{"compound": "reaction Ir(C2H4)2(acac)* + O* → Ir(CH3C(O)CHC(CH2)O)(C2H4)2* + OH* on Ir(100)", "system": "acac: acetylacetonate", "method": "optB88-vdW//rev-vdW-DF2", "remark": "this method puts whole depositions too far uphill; a bond is so stretched that an adsorbate may be little more than its pieces", "ΔE of reaction with adsorbates at infinite separation [eV]": -0.84}
{"compound": "the reaction Al(C2H5)(acac)* → Al(acac)* + C2H5* on Al/Ru-terminated RuAl(110)", "system": "acac: acetylacetonate", "method": "r²SCAN+rVV10//rev-vdW-DF2", "remark": "this method puts whole depositions too far uphill; the slab's lower magnetic state isn't used", "ΔE of reaction with adsorbates at infinite separation [eV]": 0.23}